Calculated properties

## amorphous In-Ga-Zn-O (In:Ga:Zn = 2:3:1), O atom (bonded to 2 In and 2 Ga at 1.88 to 2.26 Å), pristine structure from quench run 3
r2SCAN with semicore states results
remark: such values missed their lab check; a learned potential made the glass
oxygen-17 quadrupolar coupling C_Q: 2.99 MHz

## gaseous neopentane, C atom (bonded to 3 H and C; one of 4 alike), one molecule in free space
CCSD(T) with a fixed core hole on r2SCAN+rVV10 geometries results
C 1s CLS relative to C coordinated to 4 H in an isolated CH4 molecule: -0.52 eV

## a 6-atom Al cluster on bare RuO2(110), lowest form found, unreacted with the surface
r2SCAN+rVV10 results
remark: this method missed its lab check; a larger cell may hold a lower, longer shape; rests on an intact structure that is metastable against reacting with the surface; the slab's magnetism may be an artefact
energy per atom to break the cluster up completely into isolated adatoms on the surface: -0.04 eV
energy required to detach a single atom from the cluster onto the bare surface as an isolated adatom: -0.23 eV
E/atom above the bulk metal: -1.17 eV
mean adsorption energy per atom relative to free atoms (positive = exothermic): 4.91 eV
energy cost of dividing into two surface-bound clusters with 4 and 2 atoms: -0.75 eV
energy cost of dividing into two surface-bound clusters with 3 and 3 atoms: 0.05 eV

## amorphous In-Ga-Zn-O (In:Ga:Zn = 2:1:3), O atom (bonded to 2 In, 1 Ga and 1 Zn; 3.97 Å from the defect) at an O vacancy holding two H (charge 0; as two H on metals; the missing O was bonded to 1 Ga and 3 Zn; nearest metals Zn at 1.9 Å, Zn at 2.0 Å, Zn at 2.5 Å, Ga at 3.2 Å and Zn at 3.3 Å)
r²SCAN results
remark: not checked against measurements; a learned potential made the glass; with the core hole its sign may differ
initial-state O 1s binding energy relative to the average for oxygen in the defect-free film: -0.14 eV
change in the atom's initial-state O 1s binding energy on introducing the defect: -0.21 eV